Calculated properties

H_ad on the Al-terminated RuAl(100) slab already carrying 20.5 O adatoms per nm², supercell area of 1.07 nm² by rev-vdW-DF2 (remark: the surface itself rearranges; an adsorbed state may be short-lived; the layer has a lower arrangement that the search missed; may include a further rebuilding of the surface) -> d(H_ads–Ru_surf), shortest 1.79 Å